clean Mo(110) surface, surface Mo atom (bonded to 10 Mo, and to O of the adsorbate; level with the adsorbate-free surface's top heavy atom; one of 3 alike) beside intact adsorbed HCOOH, θ = 0.89 nm⁻² by r2SCAN ΔSCF on r2SCAN+rVV10 geometries -> Fermi-referenced Mo 3d5/2 XPS binding energy calibrated to a single measured peak 227.85 eV, Mo 3d5/2 binding energy shift relative to the substrate peak -0.04 eV, Mo 3d5/2 CLS in the initial-state approximation, relative to the substrate peak 0.12 eV, Mo 3d5/2 core-level shift from the substrate line (final-state part only) -0.16 eV